LaHS (space group P6_3/mmc) by r²SCAN+rVV10 → energy of formation -1.88 eV/atom